First-principles data

| compound | space group | method | K_0 [GPa] |
|---|---|---|---|
| AgBiCuO4 | P-1, triclinic | SevenNet-0 (machine-learned potential) | 111 |
| ordered Hf0.5Zr0.5Ag | P4mm, tetragonal | HSE12 | 117 |
| Au2Ge2Sr | P4/nmm, tetragonal | PET-OMat-S (machine-learned potential) | 68 |
| Hf2WCr3 | R-3m | MACE-MPA-0 (machine-learned potential) | 221 |